Calculated properties

Crystal  Space group  Case  Functional  Remark  Result  expt.
BaCu2SiTe4  No. 23  -  TASK  -  orientationally averaged effective hole mass (harmonic average) 0.491 mₑ  -
Ga4P3N  No. 221  lattice fixed to that of Ga4As3N  PET-OMat-S (machine-learned potential)  -  longitudinal wave velocity of the polycrystalline aggregate 4.484 km s⁻¹; S-wave velocity of the polycrystalline material 2.650 km s⁻¹; θD^el 336.7 K  -
Zr8C4N  P-4m2  -  r²SCAN  -  ρ_calc 6.385 g/cc; nearest-neighbor distance averaged over all atoms 2.287 Å; cell length a 4.645 Å; lattice parameter c 9.543 Å; average distance from the N site to its 6 nearest neighbors 2.360 Å  -
Ta-Pd-Au compound TaPd2Au  No. 139  -  EAM (force field)  doubtful: it relaxed to a cell whose proportions differ from the given one's by over 8%  lowest q = 0 optical phonon frequency ν_opt (minus sign if imaginary) 82.97 cm⁻¹  -
Pd-Cu-Sn compound PdCu2Sn4  No. 166  -  GGA-PBEsol  -  heat of formation -0.18 eV atom⁻¹  -
Au-Cu-In compound Au2CuIn2  No. 12  -  GGA-PBEsol  -  volume 18.1 Å³ per atom  -
Cs2KRbMg2Cd2Sb4  No. 42  uniaxial [100] strain of -1.2%  GGA-PBEsol  doubtful: the gap is so narrow that the bands may be inverted  orientationally averaged effective hole mass (harmonic average) 0.360 mₑ  -
SnBiSbTe4  No. 11  -  HSE  -  theoretical minimum direct band gap 0.671 eV  -
OsTlBr6  R-3m  +1.5% uniaxial strain along [11-20]  optB88-vdW  -  net spin moment 0.00 μB/atom  -
Rb2VBr5 (rubidium vanadium bromide)  No. 107  -2.4% uniaxial deformation along [001], cell otherwise fixed  GGA-PBEsol  -  net spin moment 0.25 μB/atom  -
FeNi5  Cmmm  -  MEAM (force field)  -  volume 11.1 Å³ per atom  -
coesite (silica)  No. 15  uniaxial [001] strain of -2.4%  GGA-PBEsol  -  CBM effective mass 0.47 mₑ  SiO2 (amorphous): electron mass = 0.5 m_e (film, tunnelling effective mass, thermally grown thin oxide, Fowler-Nordheim tunnelling)